Crystal & Case & Functional & Remark & ¹⁷O quadrupolar coupling constant C_Q [MHz] & Asymmetry parameter η of the electric field gradient tensor \\
\hline
low-density a-InGaZnO4 model with ρ = 5.24 g·cm⁻³ & O atom (bonded to 1 In and 2 Zn; 3.53 Å from the defect) at interstitial H (charge +1; as a hydroxyl; nearest metals Zn at 2.7 Å, Zn at 2.7 Å, Zn at 2.7 Å, Zn at 3.5 Å and In at 3.8 Å) & r²SCAN & such values missed their lab check; a learned potential made the glass & 5.00 & 0.46 \\